Calculated properties

## scheelite-type hafnium silicate, element: O
DFT-r2SCAN results
average screening contribution to the O 1s shift: 2.23 eV

## cubic silica (SiO$_2$) in Im$\bar{3}$m, element: O
DFT-r2SCAN results
average screening contribution to the O 1s shift: 3.83 eV